amorphous Al2O3 with 7.2 F per nm², ligand transfer F* + Si(CH3)4 → CH3* + SiF(CH3)3, which hands CH3 to a top Al atom (originally bonded to 2 O and 2 F), 1.11 nm² cell by r2SCAN+rVV10 (remark: this method missed its lab check on barriers; a higher saddle may lie on the way; one patch of a glass that a learned potential made; the surface is metastable, as it has a lower form) => ΔE‡ relative to the adsorbed state 1.44 eV, energy of the transition state relative to the isolated reactants 0.92 eV, backward barrier from the adsorbed product state 1.00 eV, overall barrier including desorption (largest rise from any state to a later one) 1.44 eV
TaN(001)/m-HfO2(001)/TaN(001) MIM structure, O atom (bonded to 2 Hf at 1.98 to 2.19 Å and 1 Ta at 2.09 Å; 3.0 Å from the defect's centre; 2.0 Å into the monoclinic HfO2(001) from the electrode's outer plane) at O on N's site (in the electrode's outer plane) in a stack by r2SCAN ΔSCF (remark: atoms' shifts narrowly missed their lab check; one small model of the interface; the stack has a lower, rebuilt form; the oxide's binding energies are probably too high) => EB(O 1s) relative to EF, calibrated to one measured peak 531.44 eV
reaction HCN(g) → CN(g) + H(g), parent molecule: hydrogen cyanide by PBE0-D3(BJ)//ωB97X-D3(BJ) (remark: not checked against measurements) => BDE(0 K) 5.42 eV
Zn-Zr co-doped wurtzite AlN with 16.7% Zn and 16.7% Zr on the cation sites, (0001) film at +3% biaxial strain, one quasi-random Al32Zn8Zr8N48 cell by r2SCAN+rVV10 (remark: not checked against measurements) => unit-cell edge length a 3.317 Å, unit-cell edge c 4.909 Å
Al(C2H5)2Cl on the Al/Ni-terminated (110) surface of NiAl by rev-vdW-DF2 (remark: this method missed its lab check) => energy of adsorption (negative = exothermic) -1.34 eV, E_f (vs. Al(s), CH4(g), HCl(g), H2(g)) 0.39 eV
AlMe3 adsorbed on bare WC(0001), ending in W, coverage 1.14 per nm², intact by r2SCAN+rVV10 (remark: at best metastable, as a reacted form is lower in r2SCAN+rVV10) => surface distortion energy 0.21 eV, ΔE_def of the adsorbate 0.60 eV, interaction energy (E_int) of the distorted fragments, adsorbate and surface -3.17 eV, adsorption energy contribution from nonlocal vdW correlation -0.60 eV
amorphous InGaZnO4 with 6.9 OH per nm², In atom (bonded to 3 C, and to O of the surface) of intact adsorbed InEt3, coverage 0.86 per nm² by PBEsol ΔSCF on r2SCAN+rVV10 geometries (remark: not checked against measurements; one small patch, and a learned potential made the glass; the surface is metastable, as it has a lower form) => core-level In 3d5/2 binding-energy shift (relative to In bonded to 3 C in gaseous InEt3) -1.85 eV
reaction Ti(CH3CH(CH3)O)* → Ti(CH3C(CH3)O)* + H* on Al-terminated γ-TiAl(110) by harmonic transition-state theory on r2SCAN+rVV10//rev-vdW-DF2 (remark: the same calculation in rev-vdW-DF2 missed its lab check on barriers; the energy of spin polarization is rev-vdW-DF2's; the barrier may be too low, as DFT didn't follow the whole path; the slab's lower magnetic state isn't used) => log10 of the forward rate constant in s⁻¹ at 200 °C 6.2, log10 of the forward rate constant in s⁻¹ at 300 °C 7.3, log10 of the forward rate constant in s⁻¹ at 400 °C 8.1, lg(k_rev/s⁻¹) at 300 °C, site-normalised, unit coverages 6.7